DFT (PBEsol) gives the (100) surface of Ru2PtGa3 (Cmmm) (8.4 Å film) a surface energy of 1.9 J/m2. rVV10+SOC predicts that the (001) facet of orthorhombic K2TlCl3 (Immm, no. 71) (slab thickness = 6.7 Å) has a surface energy of 0.4 J/m2. PET-OMat-S (machine-learned potential) predicts that the (11-20) facet of rhombohedral Fe3Ga2 (R-3m, no. 166) (slab thickness = 8.1 Å) has a surface energy of 1.5 J/m2. vdW-DF-cx gives the (10-11) facet of rhombohedral W7Ni6 (R-3m, no. 166) (slab thickness = 12.2 Å) (remark: doubtful: it includes the strain energy of another functional's geometry) a surface energy of 3.7 J/m2. SOGGA predicts that the (100) facet of tetragonal Hf2CrSi2 (P4/mbm, no. 127) (slab thickness = 16.0 Å) (remark: doubtful: it includes the strain energy of another functional's geometry) has a surface energy of 2.8 J/m2. MACE-MPA-0 (machine-learned potential) predicts that the (010) facet of monoclinic Ga6P2As3Sb (Cm, no. 8) (slab thickness = 17.9 Å) has a surface energy of 0.5 J/m2. hybrid DFT (HSE06) predicts that the (001) surface of PbS2 (Pa-3) (10.3 Å film) has a surface energy of 0.2 J/m2. MACE-MPA-0 (machine-learned potential) gives the (001) facet of tetragonal Sr2AlO4 (I4/mmm, no. 139) (slab thickness = 6.2 Å) a surface energy of 0.6 J/m2. hybrid DFT (HSE06) gives the (10-11) facet of AlB2-type chromium diboride (P6/mmm, no. 191) (slab thickness = 3.9 Å) (remark: doubtful: it includes the strain energy of another functional's geometry) a surface energy of 2.5 J/m2. r²SCAN+SOC predicts that the (010) surface of Sc2Te3 (C2/m) (6.1 Å film) (remark: doubtful: it includes the strain energy of another functional's geometry) has a surface energy of 0.4 J/m2. DFT (PBEsol) gives the (010) facet of orthorhombic Ca2AlSi (Amm2, no. 38) (slab thickness = 15.5 Å) a surface energy of 1.0 J/m2. r²SCAN+SOC predicts that the (101) facet of tetragonal Mg3RhAg2 (P4/mmm, no. 123) (slab thickness = 9.1 Å) has a surface energy of 1.3 J/m2. SevenNet-0 (machine-learned potential) predicts that the (010) facet of monoclinic ordered Zr0.5Ti0.5O2 (P2/c, no. 13) (slab thickness = 10.2 Å) has a surface energy of 0.5 J/m2. DFT (r2SCAN) gives the (010) facet of orthorhombic BaPdCl4 (Pbcn, no. 60) (slab thickness = 6.2 Å) a surface energy of 0.2 J/m2. DFT (r2SCAN) predicts that the (11-20) surface of CoCu (R-3m) (7.4 Å film) has a surface energy of 2.2 J/m2. vdW-DF3-opt2 predicts that the (101) surface of Y5RhPd4 (P4/mmm) (6.8 Å film) (remark: doubtful: it includes the strain energy of another functional's geometry) has a surface energy of 1.6 J/m2.